Simulation summary

Compound	Case	Functional	Remark	Work of adhesion (between the graphene and the upper NiAl) [J/m²]
the CsCl-type NiAl(110) / one sheet of graphene / CsCl-type NiAl(110) junction	listed from the bottom up, matched at 8:18:8 surface cells, strained by up to 1.4%, close-packed rows parallel, taking the sheet's zigzag rows	vdW-DF-cx	the same calculation in r2SCAN missed its lab check; an idealized interface; a lower structure may exist	0.39